Simulation summary

crystal & system & method & remark & segregation energy from layer 9 to layer 4 (between dimer rows), negative if favorable [eV] \\
\hline
clean 2×1 Si(001) with all top-layer sites occupied by arsenic & neutral S atom on Si's site, 2.36 nm² surface cell & r²SCAN+rVV10 & this method missed its lab check; may include the trapping of the dopant's carrier; the dopant has lost some of that site's bonds & -0.02 \\